aminated monoclinic HfO2(001), with 3.8 bridging NH2 and 3.8 bridging OH per nm² by PBEsol ΔSCF on r2SCAN+rVV10 geometries (remark: its lab check passed, but had no case like this; the surface is metastable, as it has a lower form; its calibration, in a metal, may not carry over) → interior Hf 4f7/2 XPS peak position (ca. 5 Å deep) on a vacuum-referenced binding-energy scale calibrated with one measured line 20.41 eV